First-principles data

- Li3Tl2RhO6 [C2/m]: r²SCAN distance to the next valence band 0.02 eV
- C10H16N4O2 [P-1, No. 2]: r2SCAN+rVV10 distance to the next valence band 0.06 eV
- C5H8Cu2N4 [Pna21]: r2SCAN+rVV10 distance to the next valence band 0.00 eV
- indium gallium selenide (InGaSe3) [P61, No. 169]: r2SCAN+rVV10 distance to the next valence band 0.00 eV
- K3Mg(CO3)(PO4) [Pmmn, No. 59]: r²SCAN distance to the next valence band 0.00 eV
- rubidium potassium bromide (RbK2Br3) [Immm, No. 71]: r2SCAN+rVV10 distance to the next valence band 0.00 eV
- YNbPd2Sn2 intermetallic [Pmn21, No. 31]: r²SCAN distance to the next valence band 0.00 eV
- Cs2Pt3Po4 [Fmmm, No. 69]: r2SCAN+rVV10 distance to the next valence band 0.43 eV
- thallium indium sulfide (TlIn3S5) [C2/m, No. 12]: r²SCAN distance to the next valence band 0.04 eV
- cesium lanthanum titanium sulfide (CsLaTiS4) [P21/m, No. 11]: r2SCAN+rVV10 distance to the next valence band 0.01 eV
- molybdic oxide [P6/mmm, No. 191]: r²SCAN distance to the next valence band 0.00 eV
- Ba4P2O [Cmce, No. 64]: r2SCAN+rVV10 distance to the next valence band 0.06 eV
- francium telluride (Fr2Te5) [C2/m, No. 12]: r2SCAN+rVV10 distance to the next valence band 0.61 eV
- NaCaRhH6 [F-43m]: r²SCAN distance to the next valence band 0.00 eV
- hafnium titanium nickel antimonide (Hf2TiNi4Sb4) [I-42m, No. 121]: r²SCAN distance to the next valence band 0.23 eV
- ZrP2S6 [Fdd2, No. 43]: r2SCAN+rVV10 distance to the next valence band 0.12 eV